DFT results

compound, case, method, remark, reaction energy from separated reactants to separated products [eV]
a Si dangling bond (backed by three O) near the interface of SiO2 on Si(001) (model 3), "3.6 Å into the amorphous SiO2 from interface 2, total charge 0, reaction: Si• + HCl → Si-Cl + H", r2SCAN+rVV10, one path at one site in one model; not checked against measurements, -0.61
Ga DB (As_2O back-bonded) near Al₂O₃/In₀.₅Ga₀.₅As(001) with cation termination, "0.5 Å into the In0.5Ga0.5As from interface 1, the upper cation-terminated (001) face of In0.5Ga0.5As against Al2O3, total charge 0, reaction: Ga• + H2 → Ga-H + H", LC-ωPBE, one path at one site in one model; not checked against measurements, 1.20